Simulation summary

HISS predicts that interstitial O atom in the vicinity of the a-Al2O3/a-InGaZn4O7 interface (4.3 Å into the amorphous InGaZn4O7 from interface 1, bonded to 1 Ga + 1 In + 2 Zn at charge 0, bonded to 2 Al + 1 In + 1 Zn at charge -2) (remark: one site in one model; includes a wider rearrangement of the stack; the defect moves or rebonds away from this site; not converged with the cell's size; its depth differs with its charge; the same calculation in HSE06 missed its lab check) has a transition level above valence band of amorphous InGaZn4O7 (0/-2) of 2.05 eV.

detailed balance with unit sticking on optB88-vdW//rev-vdW-DF2 gives adsorbed cyclic CH2CH2CH2CH2CH2 on the RuAl(110) surface exposing both Al and Ru (remark: the same calculation in rev-vdW-DF2 missed its lab check on binding energies) a log10 of the desorption rate constant in s⁻¹ (200 °C) of 8.2, a log10 of the desorption rate constant in s⁻¹ (300 °C) of 9.7 and a log10 of the desorption rate constant in s⁻¹ (400 °C) of 10.6.

PBEsol at r2SCAN's lattice predicts that the arsenic-chlorine pair (As_{Si}–Cl_{C}) in 4H-SiC (space group P6_3mc) (4H structure, net charge -1, near-Cs geometry, strictly C1) has a bond length Cl-Si (the shortest at the defect) of 2.160 Å.

HISS predicts that lithium incorporated on the beryllium sublattice in wurtzite BeO (total spin moment of 2 μB in the +1 charge state and 1 μB in the 0 charge state) (remark: this method missed its lab check) has a transition level above valence band (+1/0) of 0.59 eV and a transition level below conduction band (+1/0) of 10.26 eV.

PBEsol gives the band of the O-H stretch of weakly hydrogen-bonded OH bonded to Si (one mode per cell) at the reacting site before the step Y-O-H* + HfCl4 → Y-O-HfCl3* + HCl (earlier: YCp3 binds at O-H and loses Cp as CpH, then H2O replaces the grafted group's Cp with OH, releasing CpH (twice)) on (101) surface of α-cristobalite SiO2 with 4.9 Q³ silanols/nm² (1.6 nm² per periodic cell) (remark: one OH had gained or lost an atom beforehand, which the equation doesn't show) a mean length of the stretching bonds of 0.986 Å.

harmonic transition-state theory on r2SCAN+rVV10//rev-vdW-DF2 predicts that the reaction Ti(N(CH3)2)2Cl2* → Ti(N(CH3)2)2Cl* + Cl* on Al-terminated Al3Ti(110) precovered with 2.9 N(CH3)2 per nm² (slab cell with a surface area of 1.4 nm²) (remark: the same calculation in rev-vdW-DF2 missed its lab check on clean surfaces' barriers; the layer rearranges into a higher form than its reference, and a lower one may exist; the barrier may be too high, as the path starts above the reactants' lowest state; may include the slab's own magnetism; the program warned about an electronic state; may be too fast, as any rise to the separated fragments isn't counted) has a log10 of the forward rate constant in s⁻¹ (200 °C) of 5.7, a log10 of the forward rate constant in s⁻¹ (300 °C) of 6.8 and a log10 of the forward rate constant in s⁻¹ (400 °C) of 7.5.

LAK on r2SCAN geometries gives an O atom (bonded to 2 In and 2 Zn; 2.75 Å from the defect) at interstitial H (charge -1; as H on metal; nearest metals In at 1.9 Å, In at 2.0 Å, Zn at 2.8 Å, In at 2.9 Å and Zn at 3.1 Å) in amorphous In-Zn oxide (In:Zn = 1:2) (remark: such values missed their lab check; a learned potential made the glass; usually not the lowest form at this charge) a quadrupole coupling C_Q of ¹⁷O of -2.74 MHz.

optB88-vdW on rev-vdW-DF2 geometries gives an ordered monolayer of the amine C8H19N (R-NH2 → RNH2*, R = octyl) on clean Al(111) (areal density 4.15 nm⁻², 2-molecule supercell) (remark: not checked against measurements; noisy by about 0.05 eV) a work function of the uncoated surface of 4.21 eV.

LAK on r2SCAN geometries gives an In atom (bonded to 5 O; 2.45 Å from the defect) at an O vacancy (charge +2; the missing O was bonded to 2 In and 1 Zn; nearest metals In at 2.4 Å, In at 2.4 Å, Zn at 2.7 Å, Zn at 3.0 Å and Zn at 3.4 Å) in indium zinc oxide (amorphous, 1 In per 3 Zn) (remark: such values missed their lab check, which had only other elements; a learned potential made the glass; the sign means little, as η is near 1) a quadrupole coupling C_Q of ¹¹⁵In of 218 MHz.

LAK on r2SCAN geometries predicts that Zn2SnO4 (P4122) containing 7.7×10²⁰ cm⁻³ substitutional Ge on Sn sites (6.25% site fraction) (neutral dopants arranged periodically, fixed undoped r2SCAN cell, without spin-orbit interaction) (remark: not checked against measurements) has a shift of the valence band edge on doping (aligned at the host's cores) of 0.005 eV, a spectral weight kept by the valence band edge of 99 %, a share of the valence band edge on Ge of 0.0 %, a shift of the conduction band edge on doping (aligned at the host's cores) of -0.013 eV, a spectral weight kept by the conduction band edge of 100 % and a share of the conduction band edge on Ge of 1.5 %.

TASK on r2SCAN geometries gives ZnO (P63mc) with La on 1.39% of the Zn sites (5.9×10²⁰ cm⁻³) (periodic array of neutral dopants, at the undoped r2SCAN lattice, no spin-orbit coupling) (remark: not checked against measurements) a band velocity relative to the undoped band's (corrected for the array's band folding, at the Fermi surface) of 0.99, a spectral weight kept by the unfolded band (at the Fermi surface) of 97 %, a share of the band on La (at the Fermi surface) of 0.7 % and a share of the band on the replaced atom before doping (at the Fermi surface) of 0.7 %.

ωB97X-D3(BJ) predicts that the abstraction Al(CH3CH(CH3)O)(CH3)2 + NH2 → Al(CH3C(CH3)O)(CH3)2 + NH3 in the gas phase has a reaction entropy at 298 K and 1 bar of 3.8 J/(mol K) and a zero-point contribution to the reaction enthalpy of 3.3 kJ/mol.

r2SCAN gives the Cl–vacancy complex in Ag (space group Fm-3m) (Cl at a site neighboring 12 Ag) (remark: not checked against measurements) a binding energy of interstitial Cl to the vacancy (positive if they attract, without zero-point energy) of 2.87 eV and a binding energy of interstitial Cl to the vacancy (positive if they attract, with zero-point energy) of 2.89 eV.

RPBE//r2SCAN+rVV10 predicts that the removal of one surface atom as H2O(g) on initially bare monoclinic WO3 (001) surface at a HF coverage of 2.8 nm⁻² (1.08 nm² slab cell) (remark: not checked against measurements; an upper bound) has a removal energy (at the easiest site found, with any ligands taken from the surface) of 0.40 eV.

ωB97X-D3(BJ) predicts that the homogeneous gas-phase protolytic reaction between TiFI3 and HI producing TiI4 and HF has a Ti-I distance (new bond in the first product) of 2.49 Å, a Ti-I Mayer bond order (new bond in the first product) of 1.33, a Hirshfeld charge on the Ti in the first product of 0.17 e, a H-F distance (new bond in the second product) of 0.93 Å and a H-F Mayer bond order (new bond in the second product) of 0.97.

LAK on r2SCAN geometries predicts that an O atom (bonded to 1 In and 2 Ga; 2.85 Å from the defect) at an O vacancy (charge 0; the missing O was bonded to 3 In and 1 Ga; nearest metals Ga at 1.6 Å, In at 2.1 Å, In at 2.6 Å, In at 2.6 Å and Ga at 3.6 Å) in indium gallium oxide (amorphous, 1 In per 1 Ga) (remark: such values missed their lab check; a learned potential made the glass) has a quadrupole coupling C_Q of ¹⁷O of 5.72 MHz.

r2SCAN ΔSCF gives an In atom (with a share of the trapped electrons; neighbours O at 2.10, 2.10 and 2.14 Å; nearest metal Zn at 2.59 Å; 3.96 Å from the defect) at interstitial H (charge -1; as a hydroxyl; nearest metals Zn at 2.6 Å, Zn at 2.6 Å, In at 2.6 Å, In at 2.8 Å and In at 2.8 Å) in amorphous indium gallium zinc oxide with an atomic ratio of In:Ga:Zn = 2:1:3 (remark: not checked against measurements; a learned potential made the glass; it may ionize in a larger cell; metals trap two of the electrons, and in HSE06 such forms are almost never as stable as charge +1; includes a lasting rearrangement of the glass; without the cell's charged background, about 0.2 eV higher per unit of positive charge) a core-level In 3d binding-energy shift (relative to its element's mean in the defect-free film) of -0.81 eV.

PBEsol gives the band of the C-H stretch of CH3 bonded to three Ru (one mode per cell) at the reacting site after the step AlMe2(OiPr) → AlMe(OiPr)* + Me* on clean Ru(0001) (1.0 nm² per periodic cell) (remark: such values missed their lab check in r2SCAN+rVV10; the product may have lower forms) a harmonic wavenumber of 2707 cm-1.

r2SCAN on HSE06 geometries gives Ga on Al's site next to Ti on Al's site in wurtzite AlN (space group P63mc) (charge 0, spin 1/2, about C1 symmetry, nucleus: Ti with 4 N at 1.96 to 2.05 Å, part of the defect and with the most spin) a net spin on the atom (in its Voronoi cell) of 0.848 electrons.

r2SCAN+rVV10 gives perovskite-type LaLuO3 (coherent (110) layer, biaxial misfit strain um = -2%, Pnma phase) (remark: not checked against measurements) a mean bond length of La of 2.487 Å, a shortest bond of La of 2.349 Å, an effective coordination number of La of 6, a largest displacement of La from its ideal site of 0.32 Å, a mean bond length of Lu of 2.179 Å and a shortest bond of Lu of 2.164 Å.

RPBE predicts that Ag diffusion along the coincidence interface of Cu(111) with bcc Ta(110) (14:10 coincidence cell, rotation angle 10.2°, Ta strained by 3.1% and -2.7%) (remark: the same calculation in r2SCAN missed its lab check; an idealized interface) has a migration barrier of the pair of substitutional Ag and a vacancy on Cu sites (along [-101]) of 0.86 eV and a migration barrier of the pair of substitutional Ag and a vacancy on Cu sites (along [1-21]) of 0.86 eV.

r2SCAN+rVV10 gives Fe_3 cluster on 1L-WS2 (putative global minimum, unreacted with the surface) (remark: this method missed its lab check; rests on an intact structure that is metastable against reacting with the surface; the flat form isn't level) a binding energy per atom against isolated adatoms (positive if bound) of 0.59 eV, an energy to detach one atom as an isolated adatom of 1.31 eV, an energy per atom relative to the bulk metal of 2.65 eV and a binding energy per atom against free atoms (positive if bound) of 2.24 eV.

HSE06 ΔSCF on r2SCAN+rVV10 geometries predicts that a surface O atom (bonded to Ge, and to Ti of the adsorbate; 0.1 Å above the adsorbate-free surface's top heavy atom) beside the adsorbed product of the step O-H* + Ti(OiPr)4 → O-Ti(OiPr)3* + iPrOH on Ge(100)(2×1) with 0.5 ML OH and 0.5 ML H paired on each dimer, with OH confined to one side of the row (adsorbate coverage of 0.78 per nm²) (remark: its lab check passed, but had no case like this; the product may have lower forms) has a core-level O 1s binding energy (from the vacuum level of the adsorbate-free surface, calibrated to one measured line) of 534.99 eV.

harmonic transition-state theory on RPBE//rev-vdW-DF2 gives the reaction Sc(MeCp)3* → Sc(MeCp)2* + (MeCp)* on Al/Sc-terminated Al3Sc(111) precovered with 15.3 Al per nm² (2.03 nm² cell) (remark: the surface itself rearranges; the barrier may be too high, as the path starts above the reactants' lowest state; only an estimate, as no saddle converged; may be too fast, as any rise to the separated fragments isn't counted) a log10 of the forward rate constant in s⁻¹ (200 °C) of -3.0, a log10 of the forward rate constant in s⁻¹ (300 °C) of -0.2 and a log10 of the forward rate constant in s⁻¹ (400 °C) of 1.8.

LAK on r2SCAN geometries predicts that an O atom (bonded to 1 Ga and 3 Zn; 3.85 Å from the defect) at an O vacancy (charge +2; the missing O was bonded to 1 Ga and 3 Zn; nearest metals Zn at 2.1 Å, Ga at 2.3 Å, Zn at 2.5 Å, Zn at 2.7 Å and Zn at 2.9 Å) in gallium zinc oxide (amorphous, 1 Ga per 2 Zn) (remark: such values missed their lab check; a learned potential made the glass; includes a lasting rearrangement of the glass; the sign means little, as η is near 1) has a quadrupole coupling C_Q of ¹⁷O of 2.87 MHz.

ωB97M-V//ωB97X-D3(BJ) gives the homogeneous gas-phase protolytic reaction between NbF2I3 and HI producing NbFI4 and HF (remark: this method missed its lab check on transition metals' reaction enthalpies) a reaction enthalpy at 298 K of 54.2 kJ/mol, a Gibbs energy of reaction at 100 °C and 1 bar of 56.0 kJ/mol, a Gibbs energy of reaction at 200 °C and 1 bar of 57.0 kJ/mol, a Gibbs energy of reaction at 300 °C and 1 bar of 58.1 kJ/mol and a Gibbs energy of reaction at 400 °C and 1 bar of 59.2 kJ/mol.

HSE06 gives In replacing Si near the interface of an amorphous SiO2 layer on amorphous InGaZnO4 (0.9 Å into the amorphous SiO2 from interface 2, at a site bonded to 4 O, Fermi level at the VBM of amorphous InGaZnO4, against tetragonal In and Si) (remark: one site in one model; includes a wider rearrangement of the stack; a hybrid's energy for a metal is a doubtful reference; not checked against measurements) a formation energy (charge 0) of 5.91 eV and a formation energy (charge -1) of 6.71 eV.

HSE06 predicts that P42/nmc-phase Hf0.5Zr0.5O2 whose cation sites are 3.12% Ga and whose anion sites are 1.56% F (fully relaxed, single Zr16Hf15GaO63F SQS) (remark: the same calculation in r2SCAN+rVV10 missed its lab check; the tetragonal cell is distorted, and is tetragonal only on average; functionals disagree widely) has a mean static permittivity (at fixed strain) of 28.2, a lowest principal static permittivity (at fixed strain) of 18.3, a middle principal static permittivity (at fixed strain) of 30.7 and a highest principal static permittivity (at fixed strain) of 35.6.

HSE06 gives Hf on Ge's site next to N on O's site in α-quartz GeO2 (space group P3121) (charge +1, spin 1, about C1 symmetry, nucleus: O with 2 Ge at 1.73 to 1.74 Å, 2.7 Å from the atom with the most spin) an isotropic ¹⁷O hyperfine coupling a of -9.01 MHz, an axial ¹⁷O hyperfine coupling b (A∥ = a + 2b) of -1.99 MHz, a quadrupole coupling eQVzz/h of ¹⁷O of -7.59 MHz, a field-gradient asymmetry η of 0.53, a net spin on the atom (in its Voronoi cell) of 0.025 electrons and a net s spin on the atom (in its PAW sphere) of 0.002 electrons.

PBEsol predicts that nitrogen-doped polar orthorhombic ZrO2 (space group Pca2_1), N on 3.12% of anion sites, compensating V_O on 1.56% of O sites (biaxially strained (+2%) (001) film, Zr32O61N2 cell, single-domain reversal with the polar and non-polar spacer layers swapping roles) (remark: not checked against measurements) has a switching barrier of 28.2 meV per formula unit, an energy of the reversed state relative to the start, with the dopants left in place of 25.8 meV per formula unit and a spontaneous polarization (half the charge switched along c) of 43.9 μC/cm².

r2SCAN+rVV10 on r2SCAN geometries gives an extra Rh atom in organosilicate glass (SiCOH) with CH2 as a quarter of its bridges (total charge +1, EF halfway between the band edges, sample mean over cells with the metal at each cell's lowest-energy site) (remark: not checked against measurements; the glass is a bond-switching model) a solution energy (against bulk Rh) of 4.07 eV and a solution energy (against a free Rh atom) of -1.72 eV.

RPBE gives a 2-atom Ag cluster on bare C54 TiSi2, (001) face (most stable isomer identified, with any surface reaction) (remark: the same calculation in r2SCAN+rVV10 missed its lab check; may include a change of the surface itself; it reacts with the surface, and a lower structure may well be missing; the thin slab distorts; the surface is metastable, as it has a lower form) a binding energy per atom against isolated adatoms (positive if bound) of -0.30 eV, an energy per atom relative to the bulk metal of 0.30 eV and a binding energy per atom against free atoms (positive if bound) of 1.71 eV.